Simulation summary

SrCuF4 (I4/mcm, #140)
functional: DFT (r2SCAN)
highest Gamma-point phonon wavenumber of the calculated cell: 498.1 1/cm
largest local magnetic moment (spin contribution): 0.774 μB

ZnCdSn2P2As2 (C2, #5)
functional: hybrid DFT (HSE06)
highest Gamma-point phonon wavenumber of the calculated cell: 335.2 1/cm
energy of mixing ΔE_mix (reference states: CdSnPAs and ZnSnPAs, both in space group I212121): 6.080 meV atom⁻¹

Si2CGe (Pmn2_1, #31), -1.2% uniaxial strain along [010]
functional: DFT (r2SCAN)
lattice parameter a: 3.388 Å
unit cell dimension b: 6.209 Å
cell length c: 5.637 Å
theoretical density: 3.943 g/cc
average distance from each atom to its closest neighbor: 2.024 Å
distance from silicon to the closest atom in its first coordination shell: 1.907 Å

Ti2WCu (P4/mmm, #123)
functional: DFT (PBEsol)
second-order elastic constant C13: 115.5 GPa
second-order elastic constant C33: 222.0 GPa
second-order elastic constant C44: 66.08 GPa
Poisson's ratio (Hill): 0.336
polycrystalline longitudinal sound velocity: 5.037 km/s
S-wave velocity of the polycrystalline material: 2.502 km/s

MoGeO2 (R-3m, #166), -2% uniaxial strain along [11-20]
functional: HSE12s
calculated bandgap energy: 0.00 eV

ScRh3B2 (P6/mmm, #191), +4.5% shear strain between [0001] and [1-100]
functional: MS-PBEl
mean density of states in a window of roughly ±0.2 eV centred on EF: 0.403 states/eV per atom
E(ε) − E(0): 9.476 meV atom⁻¹
shear component of the stress tensor: 5.345 GPa

Ga6NP2As3 (P3m1)
functional: hybrid DFT (HSE06)
calculated bandgap energy: 0.00 eV

Ba2Mg2Al5Ga (C222, #21)
functional: hybrid DFT (HSE06)
calculated bandgap energy: 0.00 eV

InAuSn (F-43m, #216)
functional: DFT (r2SCAN)
mean density of states in a window of roughly ±0.2 eV centred on EF: 0.318 states/eV per atom
average band velocity magnitude at EF: 11.23 10⁵ m/s
orientationally averaged unscreened plasma frequency: 6.691 eV
directionally averaged resistivity–mean free path product: 13.14 10⁻¹⁶ Ω m²

La2NbVO8 (I-4m2, #119)
functional: PET-OMat-S (machine-learned potential)
orientation-averaged phonon thermal conductivity at 300 K: 4.338 W m⁻¹ K⁻¹
phonon thermal conductivity κph in the plane normal to c at 300 K: 3.642 W m⁻¹ K⁻¹
lattice contribution to the c-axis thermal conductivity at 300 K: 5.730 W m⁻¹ K⁻¹
isotopically pure lattice thermal conductivity κ_pure at 300 K, averaged over x, y and z: 4.342 W m⁻¹ K⁻¹

Cs2NaAsBr2Cl4 (I4/mmm, #139)
functional: MACE-MPA-0 (machine-learned potential)
compression modulus: 16 GPa

InAl2N3 (P3m1), -1% uniaxial strain along [0001]
functional: WC
calculated min. direct gap: 1.162 eV